O-terminated TiN(111) with 1 ML O on the sites of the next N layer and H on 1/3 of the O atoms, reaction O-H* + MoO2Cl2 → O-MoOCl2(OH)*, surface cell area 0.93 nm², p = 10 Pa
functional: transition-state theory on r2SCAN+rVV10
remark: this method missed its lab check on sticking probabilities; crowded by its periodic images; the adsorbed molecule is an ion; the product can fall back, so it assumes a further step that takes 1 s
log10 of net reaction events per site per second at 150 °C, disregarding competing reactions: 2.4
log10 of net reaction events per site per second at 250 °C, disregarding competing reactions: 0.6
log10 of net reaction events per site per second at 350 °C, disregarding competing reactions: -1.6
log10 of net reaction events per site per second at 450 °C, disregarding competing reactions: -3.3

wurtzite ZnO (space group P63mc), N on O's site next to a vacancy of O, charge +2, spin 1/2, about Cs symmetry, nucleus: Zn with 1 N at 1.94 Å and 3 O at 1.98 Å, 1.94 Å from the atom with the most spin
functional: r2SCAN on HSE06 geometries
remark: the isotropic part lacks core polarization
⁶⁷Zn Fermi contact parameter a: -22.9 MHz
Zn-67 anisotropic HFCC A_dip (A∥ = A_iso + 2A_dip): -2.78 MHz

bare Cu(111), MoO2Cl2 adsorbed on a full inhibitor layer of 3-hexyne (bound by hexyne → C6H9* + ½ H2; 2.7 per nm²), less one molecule per cell,, 1.48 nm² cell
functional: rev-vdW-DF2//r2SCAN+rVV10
remark: not checked against measurements
molecular adsorption energy (negative if bound): -1.18 eV

an isolated pair of neutral N and Pb atoms, lowest electronic state found, relative to the separate atoms
functional: scalar-relativistic PBE0
remark: not checked against measurements
interaction energy at a separation of 0.5 Å: 925.2 eV
interaction energy at a separation of 0.6 Å: 518.5 eV
interaction energy at a separation of 0.7 Å: 302.3 eV

reaction Al(CH3)2(Cp)* → Al(CH3)2* + (Cp)* on Al/Ir-terminated IrAl(110)
functional: rev-vdW-DF2
remark: this method missed its lab check
transition-state energy relative to the adsorbed reactant: 0.57 eV
transition-state energy referenced to the vapour-phase reactant: -2.50 eV

5-coordinated surface site of GaF3 (01-12), reaction Ga(HCOO)3* → Ga vacancy + Ga(HCOO)3(g) at a top Ga atom (originally bonded to 5 F), surface unit cell of 2.01 nm²
functional: RPBE//r2SCAN+rVV10
remark: not checked against measurements; a state may be metastable
energy change on desorption of the etch product: 1.02 eV

Ir(CH2CHCH2)2(CH2CCH2) on the (111) surface of iridium
functional: rev-vdW-DF2
remark: this method missed its lab check
formation energy E_f with respect to solid iridium and gaseous CH4 and H2: 6.98 eV

zinc-blende SiGe, H-vacancy pair (H_i–V_Si), an ordered alloy, charge -2, spin 1/2, about Cs symmetry, nucleus: Si with 4 Ge at 2.40 to 2.43 Å, 4.47 Å from the atom with the most spin, mean of 2 alike
functional: HSE06
remark: rough, as it's sensitive to the k-mesh; the isotropic part lacks core polarization
²⁹Si HFC Axx (principal value of smallest magnitude): -6.89 MHz
²⁹Si principal hyperfine coupling constant (intermediate in magnitude): -6.96 MHz
largest-magnitude principal component of A(²⁹Si): -11.6 MHz

rutile SnO2 (space group P42/mnm), O vacancy (V_O), ground-state structure at each charge state q
functional: HSE06
remark: not checked against measurements
charge-state transition level (+/0) referenced to the VBM: 2.47 eV
pressure derivative of the (+1/0) level position above the valence-band maximum: -5 meV/GPa
pressure derivative of the (+1/0) level depth below the conduction-band minimum: 60 meV/GPa

isolated neutral P–Re atom pair, lab energies for P on stationary Re, classical scattering off the repulsive wall of the lowest electronic state found
functional: scalar-relativistic r2SCAN
remark: not checked against measurements
stopping cross section due to elastic nuclear collisions at 117 eV: 113 eV Å²
stopping cross section due to elastic nuclear collisions at 350 eV: 212 eV Å²
stopping cross section due to elastic nuclear collisions at 1166 eV: 372 eV Å²
stopping cross section due to elastic nuclear collisions at 3499 eV: 571 eV Å²

reaction Co(cyclo[CCHCHCHCH])(Cp)* → Co(Cp)* + cyclo[CCHCHCHCH]* on Co(0001)
functional: rev-vdW-DF2
remark: this method missed its lab check; the saddle has no imaginary mode on a rigid slab
transition-state energy relative to the adsorbed reactant: 0.80 eV

a-SiO2 (4.1 OH/nm²), bis(ethylcyclopentadienyl)ruthenium adsorbed on a full inhibitor layer of butyl(dimethylamino)dimethylsilane (bound by SiMe2(nBu)(NMe2) + H* → SiC6H15* + C2H7N; 2.1 per nm²), 1.45 nm² surface unit cell
functional: transition-state theory on HSE06-D3(BJ)//r2SCAN+rVV10
remark: not checked against measurements; one patch of a glass that a learned potential made; the slab has a lower form; with estimated vibrations
Ea(molecular desorption, 250 °C) in the Arrhenius rate law: 0.66 eV
log10 of the rate coefficient for molecular desorption in s⁻¹ at 150 °C: 10.3
log10 of the rate coefficient for molecular desorption in s⁻¹ at 250 °C: 11.8
log10 of the rate coefficient for molecular desorption in s⁻¹ at 350 °C: 12.9

surface reaction Al(CH3CH(CH2)CH3)(ads) → Al(ads) + CH3CH(CH2)CH3(ads) on Al3Ta(110) with Al termination
functional: harmonic transition-state theory on rev-vdW-DF2
remark: this method missed its lab check on barriers
log10 k_fwd (s⁻¹) at 200 °C: 6.3
log10 k_fwd (s⁻¹) at 300 °C: 7.4
log10 k_fwd (s⁻¹) at 400 °C: 8.2
log10 kb (s⁻¹ per site, unit coverages) at 300 °C: 6.7

Si3Ge:B (P-4m2, 12.5% of Ge sites, [B] = 1.5×10²¹ cm⁻³), ordered alloy, neutral dopants in a periodic supercell, undoped r2SCAN lattice parameters, without SOC
functional: LAK on r2SCAN geometries
remark: not checked against measurements
impurity scattering potential for holes (rms matrix element times cell volume) at q = 0.81 Å⁻¹ and 0.34 eV from the valence band edge: 25 eV Å³

aqueous conversion of [CaCl(OH)(H2O)5] (distorted pentagonal bipyramidal, singlet) to [CaCl(OH)(H2O)3] (trigonal bipyramidal, singlet), water gained or lost referenced to the liquid
functional: ωB97M-V/SMD//B3LYP-D4 with no outer waters
remark: not checked against measurements
ΔG° at 25 °C: 9.7 kJ mol⁻¹

4H-SiC, vacancy-As pair (V_C–As_Si), ground-state structure at each charge state q
functional: r2SCAN
remark: not checked against measurements
relaxation volume in charge state -1 with the Fermi level at the valence band maximum: 1.4 Å^3
relaxation volume of the defect with charge -1, electron chemical potential at the CBM: 1.1 Å^3
∂E^f/∂ε_biax, (001) plane, tensile ε > 0, q = -1, EF = VBM: 52 meV/%
dE_f/dε for uniaxial stress ∥ [100] (ε > 0 in tension, q = -1, EF = E_VBM, min. over orientations): -92 meV/%
max. dE_f/dε over orientations (uniaxial stress ∥ [100], tensile ε > 0, q = -1, EF = E_VBM): 134 meV/%